Compound & Case & Theory & Shortest bond length from Hf to the ligand's carbonyl O [Å] & Longest bond length from Hf to the ligand's carbonyl O [Å] & Minimum hafnium–oxygen bond length to an OH ligand [angstrom] & Longest Hf–OH bond length [angstrom] & r(Hf–O_water) [angstrom] \\
\hline
[Hf(C5HF6O2)(OH)3(H2O)](aq) & distorted octahedral, singlet, ligand bound by 2 carbonyl O; ligand, in any protonation state: hexafluoroacetylacetonate & B3LYP-D4/C-PCM with no outer waters & 2.218 & 2.254 & 1.993 & 2.003 & 2.336 \\